Relaxed structures from a DFT study of these cases:
- the reaction Ti* + 4 F* → Ti vacancy + TiF4(g) at a top Ti atom (originally bonded to 4 O and 2 F) on fluorinated anatase TiO2(101), with 10.3 F per nm²
- the reaction Ti* + 4 F* + 4 H2(g) → Ti vacancy + TiH4(g) + 4 HF(g) at a top Ti atom (originally bonded to 4 O and 2 F) on fluorinated anatase TiO2(101), with 10.3 F per nm²
- the reaction Ti* + 4 F* + 4 SiH4(g) → Ti vacancy + TiH4(g) + 4 SiH3F(g) at a top Ti atom (originally bonded to 4 O and 2 F) on fluorinated anatase TiO2(101), with 10.3 F per nm²
- a top Ti atom (originally bonded to 4 O and 2 F) carrying 3 H (the surface has 3 F fewer) on fluorinated anatase TiO2(101), with 10.3 F per nm²

They can include metastable forms and reference structures, such as a clean host or a free molecule. Learned potentials proposed many of the starting structures, and made any amorphous part.

A molecule (4 H and 1 Ti atoms), relaxed in r2SCAN+rVV10:
5
pbc="F F F"
Ti 0 0 0
H 0.1 1.134 -1.263
H -0.12 -1.565 -0.654
H 1.394 0.105 0.97
H -1.374 0.327 0.947
